r²SCAN+rVV10 run on Ni₇Mn (Fm3̄m) finished: average volume per atom = 11 Å³ per atom
r²SCAN+rVV10 run on Sb(BF4)F4 (P21/c) finished: calculated band gap = 5.4 eV
r²SCAN+rVV10 run on Mg₃N₂ (Pmma) finished: calculated density = 2.73 g/cm3, ΔE vs. competing phases = 96 meV per atom, atomisation energy per atom = 3.87 eV per atom; vs lab value: Mg3N2 (Ia-3): density 2.704 g/cm³ (X-ray), cohesive energy 439.58 kcal/mol (0 K)
r2SCAN meta-GGA run on Zn₃Mo₃N (Fd3̄m) finished: K0 = 233 GPa